1. C13H14ClN5 (space group P-1): HSE06 hybrid DFT calculated smallest direct gap 3.27 eV, calculated band gap with SOC 3.27 eV